polar orthorhombic Hf0.5Zr0.5O2 with Si substituting for 6.25% of the cations, (111) layer strained biaxially by -2%, random alloy modelled by a single Hf15Zr15Si2O64 SQS, no domain walls, long axis as 1 and polarization direction as 3, fluorite taken as the nonpolar reference | DFT (r2SCAN) (remark: not checked against measurements) | effective piezoelectric coefficient d33,f of a clamped film along the film normal -20.38 pm/V
wurtzite GaN with Gd on 33.3% of the cation sites, (0001) film at -1% biaxial strain, one quasi-random Ga32Gd16N48 cell, single domain | DFT (r2SCAN) (remark: the same calculation in r2SCAN+rVV10 missed its lab check) | effective piezoelectric coefficient d33,f of a clamped film along the film normal 5.33 pm/V
wurtzite Al0.67Sc0.33N alloyed with La at 8.33% of the cation sites, (0001) thin film under +1% biaxial strain, one quasirandom Al28Sc16La4N48 supercell, monodomain state | DFT (LDA) (remark: the same calculation in r2SCAN+rVV10 missed its lab check) | effective piezoelectric coefficient d33,f of a clamped film along the film normal 15.75 pm/V
polar Pca2₁ phase of Hf0.5Zr0.5O2 with 6.25 cat.% Al and compensating vacancies on 1.56% of O sites, (111) layer strained biaxially by +2%, random alloy modelled by a single Hf15Zr15Al2O63 SQS, no domain walls, long axis as 1 and polarization direction as 3, fluorite taken as the nonpolar reference | DFT (r2SCAN) (remark: not checked against measurements) | effective piezoelectric coefficient d33,f of a clamped film along the film normal 2.47 pm/V
wurtzite AlN alloyed with In at 33.3% of the cation sites, (0001) thin film under +2% biaxial strain, one quasirandom Al32In16N48 supercell, monodomain state | DFT-PBEsol (remark: the same calculation in r2SCAN+rVV10 missed its lab check) | effective piezoelectric coefficient d33,f of a clamped film along the film normal 6.15 pm/V
wurtzite GaN alloyed with Sc at 8.33% of the cation sites, (0001) thin film under +3% biaxial strain, one quasirandom Ga44Sc4N48 supercell, monodomain state | DFT-PBEsol (remark: the same calculation in r2SCAN+rVV10 missed its lab check) | effective piezoelectric coefficient d33,f of a clamped film along the film normal 5.35 pm/V
wurtzite GaN with Gd on 8.33% of the cation sites, (0001) film at 0% biaxial strain, one quasi-random Ga44Gd4N48 cell, single domain | DFT (r2SCAN) (remark: the same calculation in r2SCAN+rVV10 missed its lab check) | effective piezoelectric coefficient d33,f of a clamped film along the film normal 2.94 pm/V
polar orthorhombic (Pca21) Hf0.5Zr0.5O2 with Gd on 6.25% of the cation sites and compensating vacancies on 1.56% of the O sites, (111) film at -2% biaxial strain, one quasi-random Hf15Zr15Gd2O63 cell, single domain, axis 1 the long one and 3 along the polarization as counted from fluorite | DFT-PBEsol (remark: not checked against measurements) | effective piezoelectric coefficient d33,f of a clamped film along the film normal -3.72 pm/V
wurtzite AlN alloyed with Gd at 8.33% of the cation sites, (0001) thin film under -3% biaxial strain, one quasirandom Al44Gd4N48 supercell, monodomain state | DFT-PBEsol (remark: the same calculation in r2SCAN+rVV10 missed its lab check) | effective piezoelectric coefficient d33,f of a clamped film along the film normal 2.91 pm/V
polar Pca2₁ phase of ZrO2 with 6.25 cat.% In and compensating vacancies on 1.56% of O sites, (001) layer strained biaxially by 0%, random alloy modelled by a single Zr30In2O63 SQS, no domain walls, long axis as 1 and polarization direction as 3, fluorite taken as the nonpolar reference | DFT (r2SCAN) (remark: not checked against measurements) | effective piezoelectric coefficient d33,f of a clamped film along the film normal -3.18 pm/V
wurtzite ZnO alloyed with Mg at 33.3% of the cation sites, (0001) thin film under +3% biaxial strain, one quasirandom Zn32Mg16O48 supercell, monodomain state | DFT (r2SCAN) (remark: the same calculation in r2SCAN+rVV10 missed its lab check) | effective piezoelectric coefficient d33,f of a clamped film along the film normal 17.38 pm/V
wurtzite AlN with Zn on 8.33% of the cation sites and Si on 8.33% of the cation sites, (0001) film at +3% biaxial strain, one quasi-random Al40Zn4Si4N48 cell, single domain | DFT (LDA) (remark: the same calculation in r2SCAN+rVV10 missed its lab check) | effective piezoelectric coefficient d33,f of a clamped film along the film normal 8.01 pm/V
calcium- and silicon-codoped wurtzite AlN, with 8.33% and 8.33% of cation sites occupied, respectively, (0001) thin film under +2% biaxial strain, one quasirandom Al40Ca4Si4N48 supercell, monodomain state | DFT (r2SCAN) (remark: the same calculation in r2SCAN+rVV10 missed its lab check) | effective piezoelectric coefficient d33,f of a clamped film along the film normal 6.54 pm/V
HfO2 in space group Pca2₁ (No. 29), single-domain (111) epitaxial film at 0% in-plane biaxial strain, 1 ∥ long axis, 3 ∥ polarization defined relative to the fluorite phase | DFT (LDA) (remark: not checked against measurements) | effective piezoelectric coefficient d33,f of a clamped film along the film normal -1.45 pm/V
wurtzite Al0.75Sc0.25N with Ga on 8.33% of the cation sites, (0001) film at +1% biaxial strain, one quasi-random Al32Sc12Ga4N48 cell, single domain | r²SCAN+rVV10 (remark: this method missed its lab check) | effective piezoelectric coefficient d33,f of a clamped film along the film normal 10.50 pm/V
polar orthorhombic Hf0.5Zr0.5O2 with Ti substituting for 6.25% of the cations, (111) layer strained biaxially by +1%, random alloy modelled by a single Hf15Zr15Ti2O64 SQS, no domain walls, long axis as 1 and polarization direction as 3, fluorite taken as the nonpolar reference | DFT (LDA) (remark: not checked against measurements) | effective piezoelectric coefficient d33,f of a clamped film along the film normal -0.87 pm/V
wurtzite GaN alloyed with Sc at 16.7% of the cation sites, (0001) thin film under -1% biaxial strain, one quasirandom Ga40Sc8N48 supercell, monodomain state | DFT (r2SCAN) (remark: the same calculation in r2SCAN+rVV10 missed its lab check) | effective piezoelectric coefficient d33,f of a clamped film along the film normal 2.77 pm/V
wurtzite ZnO alloyed with Be at 8.33% of the cation sites, (0001) thin film under -3% biaxial strain, one quasirandom Zn44Be4O48 supercell, monodomain state | r²SCAN+rVV10 (remark: this method missed its lab check) | effective piezoelectric coefficient d33,f of a clamped film along the film normal 3.16 pm/V
polar Pca2₁ phase of ZrO2 with 6.25 cat.% Sc and compensating vacancies on 1.56% of O sites, (001) layer strained biaxially by +3%, random alloy modelled by a single Zr30Sc2O63 SQS, no domain walls, long axis as 1 and polarization direction as 3, fluorite taken as the nonpolar reference | r²SCAN+rVV10 (remark: not checked against measurements) | effective piezoelectric coefficient d33,f of a clamped film along the film normal -7.26 pm/V
polar orthorhombic (Pca21) Hf0.5Zr0.5O2 with Al on 12.5% of the cation sites and compensating vacancies on 3.12% of the O sites, (111) film at 0% biaxial strain, one quasi-random Hf14Zr14Al4O62 cell, single domain, axis 1 the long one and 3 along the polarization as counted from fluorite | DFT-PBEsol (remark: not checked against measurements; a more distorted form of the stress-free polar phase is lower; linear only in small strains) | effective piezoelectric coefficient d33,f of a clamped film along the film normal -3.67 pm/V
wurtzite ZnO alloyed with Mg at 66.7% of the cation sites, (0001) thin film under -1% biaxial strain, one quasirandom Mg32Zn16O48 supercell, monodomain state | DFT (r2SCAN) (remark: the same calculation in r2SCAN+rVV10 missed its lab check) | effective piezoelectric coefficient d33,f of a clamped film along the film normal 7.28 pm/V
polar orthorhombic (Pca21) HfO2 with Gd on 6.25% of the cation sites and compensating vacancies on 1.56% of the O sites, (111) film at -3% biaxial strain, one quasi-random Hf30Gd2O63 cell, single domain, axis 1 the long one and 3 along the polarization as counted from fluorite | DFT-PBEsol (remark: not checked against measurements) | effective piezoelectric coefficient d33,f of a clamped film along the film normal -4.37 pm/V
wurtzite AlN alloyed with B at 16.7% of the cation sites, (0001) thin film under +3% biaxial strain, one quasirandom Al40B8N48 supercell, monodomain state | DFT-PBEsol (remark: the same calculation in r2SCAN+rVV10 missed its lab check) | effective piezoelectric coefficient d33,f of a clamped film along the film normal 8.01 pm/V
polar orthorhombic HfO2 with Ti substituting for 6.25% of the cations, (001) layer strained biaxially by +1%, random alloy modelled by a single Hf30Ti2O64 SQS, no domain walls, long axis as 1 and polarization direction as 3, fluorite taken as the nonpolar reference | r²SCAN+rVV10 (remark: not checked against measurements) | effective piezoelectric coefficient d33,f of a clamped film along the film normal -5.59 pm/V